DFT results

P2SeVY4 [P2/m] / AM05 / average DOS within approximately ±0.2 eV of the Fermi level 0.487 states/eV per atom / near-E_F spin polarization 22.57 % / maximum atom-resolved spin moment 2.885 μB